Computed values

Within ωB97X-D3(BJ), gaseous SiHFClI⁻ (doublet, anion of: chlorofluoroiodosilane) is found to have a bond angle ∠(Cl–Si–I) of 159 degrees, a bond angle ∠(F–Si–H) of 105 degrees, a bond angle ∠(F–Si–I) of 95 degrees and a bond angle ∠(H–Si–I) of 95 degrees.